Calculated properties

* La₂CoSn₄ (Amm2, #38): DFT-r2SCAN E_f -0.62 eV/atom
* ZrNi₂Rh (P4/mmm, #123): DFT-r2SCAN E_f -0.55 eV/atom
* 3R-MoSe₂: DFT-r2SCAN E_f -0.75 eV/atom [lab value: MoSe2 (P63/mmc): formation enthalpy = -234.4 kJ/mol (298 K, fluorine combustion calorimetry)]
* Mg7MoO4(O2)6 (P1): DFT-r2SCAN E_f -1.79 eV/atom
* CuZn2AlS4 (I-4): DFT-HSE06 E_f -0.97 eV/atom
* Ni₃RhSi₂ (Pmc2₁, #26): DFT-r2SCAN E_f -0.63 eV/atom
* CaRh₂Si₂ (I4/mmm, #139): DFT-r2SCAN E_f -1.05 eV/atom
* Fe₂Co₃Al (Cmmm, #65): DFT-r2SCAN E_f -0.33 eV/atom